At the DFT (PBEsol) level, a MgAgN(010) slab [Pnma] (slab thickness = 7.1 Å) (remark: doubtful) shows an average DOS within approximately ±0.2 eV of the Fermi level of 0.183 states/eV per atom. According to DFT (PBE), a PtCoO2(11-20) slab [R-3m] (slab thickness = 7.1 Å) has a nearest-neighbor distance averaged over all atoms of 1.909 Å, a film thickness t from the outermost nuclear positions of 5.675 Å and a shortest interatomic contact of 1.861 Å.